DFT results

compound	space group	system	method	remark	result
hafnium niobium titanium carbide Hf3Nb3TiC7	Cm, no. 8	point defect Nb(Hf)^{0} (site 3 of 3), relative to the pure elements, supercell of 42 atoms	r2SCAN+SOC	doubtful: it includes the strain energy of another functional's geometry	formation energy 0.87 eV
Li8TeSe3O16	P2, no. 3	-	DD-PBE0	-	theoretical band gap 4.89 eV
Hf-Ni-Cu-Ga compound Hf2NiCu3Ga2	P3m1, no. 156	(11-20) facet, 8.2 Å thick film	DFT (PBEsol)	-	theoretical band gap 0.00 eV
Sr-Pt-Zn-In compound Sr2Pt4Zn3In	P-4m2, no. 115	point defect Tl(In), site fraction 1/4	DFT (PBEsol)	-	substitution energy 0.78 eV
CdHg2C3N6	C2/m, no. 12	-	PET-OMat-S (machine-learned potential)	doubtful: the cell and its end members may not have kept one structure	energy of mixing from CdCN2 and HgCN2 in the R-3m structure -1.315 meV/atom
YScN2	I41/amd	(110) surface, 6.6 Å film	r2SCAN meta-GGA	-	surface energy 2.21 J/m²
Co-Ag-Cu compound Co2AgCu	R3m, no. 160	(11-20) facet, 5.2 Å thick film	HSE06 hybrid DFT	-	magnetic moment 1.02 μB per atom
MgPb3S3Se	Cm, no. 8	(010) facet, 6.1 Å thick film	r2SCAN+rVV10	-	ionization energy 4.80 eV
V2FeNiSn2	I-42d	-	HSE06 hybrid DFT	-	theoretical widest gap near the Fermi level 0.720 eV; theoretical gap between filled and empty levels 0.720 eV
MgPSe3	R-3	sheet, 2 layers	DFT-LDA	-	electron affinity 4.09 eV
C15 HfCr2	-	-	DFT (PBEsol)	-	density of states within about 0.4 eV of the Fermi level 0.718 states/eV per atom
Mo4Pt3Ag	Cmm2	neutral Mo-on-Ag antisite, 32-atom cell	r2SCAN meta-GGA	-	density of states within about 0.4 eV of the Fermi level 0.589 states/eV per atom